Computed values

trigonal InB₃N₃As [P3m1, No. 156] / DFT (PBEsol) / density of states within about 0.2 eV of the Fermi level 0.148 states/eV per atom
orthorhombic NiPtCoFe [Pmm2, No. 25] / DFT (PBEsol) (remark: doubtful) / density of states within about 0.2 eV of the Fermi level 1.023 states/eV per atom / mean Fermi velocity 2.774 10⁵ m/s / spin polarisation near the Fermi level -60.31 %
tetragonal NbTaTiC₃ [I4mm, No. 107], +0.8% biaxial strain in the (001) plane / DFT (PBEsol) / density of states within about 0.2 eV of the Fermi level 0.323 states/eV per atom / energy relative to the unstrained cell 3.275 meV/atom / mean in-plane stress, positive in tension 5.974 GPa
orthorhombic ordered Sn₀.₅Ge₀.₂₅Si₀.₂₅ [Pmm2, No. 25], +3% biaxial strain in the (001) plane / DFT (PBE) (remark: doubtful) / density of states within about 0.2 eV of the Fermi level 0.074 states/eV per atom
rhombohedral ordered Si₀.₅Ge₀.₅ [R3̄m, No. 166] / rev-vdW-DF2 / density of states within about 0.2 eV of the Fermi level 0.455 states/eV per atom / mean Fermi velocity 11.04 10⁵ m/s
hexagonal MoVSi [P6̄2m, No. 189], at 3 GPa / DFT (PBEsol) / density of states within about 0.2 eV of the Fermi level 0.509 states/eV per atom
cubic Sn₃Na [Pm3̄m, No. 221] / PW91 / density of states within about 0.2 eV of the Fermi level 0.433 states/eV per atom
orthorhombic WVTaN₃ [Amm2, No. 38], at 6 GPa / DFT (PBEsol) / density of states within about 0.2 eV of the Fermi level 0.389 states/eV per atom
trigonal NbAsI [P3m1, No. 156] / DFT-LDA / density of states within about 0.2 eV of the Fermi level 0.787 states/eV per atom / mean Fermi velocity 3.568 10⁵ m/s
hexagonal RuMo₂N₃ [P6̄m2, No. 187] / DFT-LDA / density of states within about 0.2 eV of the Fermi level 0.524 states/eV per atom
tetragonal ZnAgZrC₂ [I4̄m2, No. 119], -1.6% biaxial strain in the (001) plane / revPBE / density of states within about 0.2 eV of the Fermi level 0.442 states/eV per atom / energy relative to the unstrained cell 6.212 meV/atom / mean in-plane stress, positive in tension -3.100 GPa
Cu6ZnGe [P-6m2], -1% uniaxial strain along [0001] / DFT (PBEsol) / density of states within about 0.2 eV of the Fermi level 0.307 states/eV per atom / energy relative to the unstrained cell 0.904 meV/atom / uniaxial stress, positive in tension -2.210 GPa
Fe7Co [P2/m], +1.6% biaxial strain in the (100) plane / DFT (PBEsol) / density of states within about 0.2 eV of the Fermi level 0.708 states/eV per atom / spin polarisation near the Fermi level 5.61 % / largest spin moment on one atom 2.541 μB
hexagonal MoNbTe₄ [P6̄m2, No. 187] / vdW-DF-cx / density of states within about 0.2 eV of the Fermi level 0.568 states/eV per atom
orthorhombic VCoO₄ [Cmmm, No. 65], +1% biaxial strain in the (100) plane / DFT (PBE) / density of states within about 0.2 eV of the Fermi level 0.537 states/eV per atom / energy relative to the unstrained cell 2.904 meV/atom / mean in-plane stress, positive in tension 5.300 GPa
rhombohedral CuAl [R3̄m, No. 166] / r2SCAN+D3(BJ) / density of states within about 0.2 eV of the Fermi level 0.315 states/eV per atom